- amorphous HfO2 with 6.7 F per nm², reaction MoO2Cl2 → MoO2Cl* + Cl* at a full inhibitor layer of butanethiol (bound by BuSH + F* → C4H9S* + HF; 4.2 per nm²), less one molecule per cell,, 1.19 nm² cell: rev-vdW-DF2//r2SCAN+rVV10 (remark: not checked against measurements; an unconfirmed saddle; one patch of a glass that a learned potential made; the slab has a lower form) shift of the transition-state energy by the inhibitor (inhibited less uninhibited surface, each at its best site) 0.71 eV
- clean W(110) surface, dichlorobis(cyclopentadienyl)hafnium adsorbed on a full inhibitor layer of aniline (bound by aniline → C6H6N* + ½ H2; 2.7 per nm²), less one molecule per cell,, 1.48 nm² cell: transition-state theory on rev-vdW-DF2//r2SCAN+rVV10 (remark: not checked against measurements; with estimated vibrations) Arrhenius activation energy of molecular desorption (250 °C) 1.27 eV, log10 of the rate constant of molecular desorption in s⁻¹ (150 °C) 3.6, log10 of the rate constant of molecular desorption in s⁻¹ (250 °C) 6.5, log10 of the rate constant of molecular desorption in s⁻¹ (350 °C) 8.5
- clean TiN(100), reaction Ru(cymene)(chd) → Ru(chd)* + cymene* (Ru(cymene)(chd) = (1,3-cyclohexadiene)(p-cymene)ruthenium) at a full inhibitor layer of butanethiol (bound by BuSH → C4H9S* + ½ H2; 5.6 per nm²), 1.78 nm² cell: optB88-vdW//r2SCAN+rVV10 (remark: not checked against measurements; a structure isn't fully relaxed; a surface atom is drawn up, over an unknown barrier; its electronic state is in doubt; the reference layer relaxed to a lower form; the top may be a constrained point on the way into the layer) transition-state energy (relative to the separated reactants) 7.90 eV, shift of the transition-state energy by the inhibitor (inhibited less uninhibited surface, each at its best site) 8.27 eV
- clean Ru(0001) surface, reaction [C2H3O2]* + HfCp2Me2 → Me* + [C2H3O2]Hf(C5H5)2Me* (HfCp2Me2 = bis(cyclopentadienyl)dimethylhafnium) at a full inhibitor layer of acetic acid (bound by AcOH → C2H3O2* + ½ H2; 7.6 per nm²), less one molecule per cell,, 1.57 nm² cell: rev-vdW-DF2//r2SCAN+rVV10 (remark: not checked against measurements; an unconfirmed saddle) transition-state energy (relative to the separated reactants) 1.79 eV, activation barrier (from the adsorbed state) 2.21 eV
- clean Cu(100) surface, reaction HfCp(NMe2)3 → Hf(NMe2)3* + C5H5* (HfCp(NMe2)3 = (cyclopentadienyl)tris(dimethylamido)hafnium), 1.01 nm² cell, gas at 10 Pa: transition-state theory on optB88-vdW//r2SCAN+rVV10 (remark: r2SCAN+rVV10 missed its lab check on sticking probabilities; a higher saddle may lie on the way; crowded by its periodic images; the adsorbed molecule has a nearly broken bond; the product can fall back, so it assumes a further step that takes 1 s; with estimated vibrations) log10 of the net rate per site in s⁻¹, ignoring competing reactions (150 °C) 1.3, log10 of the net rate per site in s⁻¹, ignoring competing reactions (250 °C) -0.2, log10 of the net rate per site in s⁻¹, ignoring competing reactions (350 °C) -2.8, log10 of the net rate per site in s⁻¹, ignoring competing reactions (450 °C) -4.8
- α-cristobalite SiO2(101) with 4.9 Si-H per nm², reaction Si-H* + Ru(PhEt)(Et-chd) → Si-Ru(PhEt)(Et-chd·H)* (Ru(PhEt)(Et-chd) = (1-ethyl-1,4-cyclohexadiene)(ethylbenzene)ruthenium), 1.63 nm² cell: optB88-vdW//r2SCAN+rVV10 (remark: r2SCAN+rVV10 missed its lab check on barriers; a lower path may exist) activation barrier (from the adsorbed state) 1.58 eV, transition-state energy (relative to the separated reactants) 0.67 eV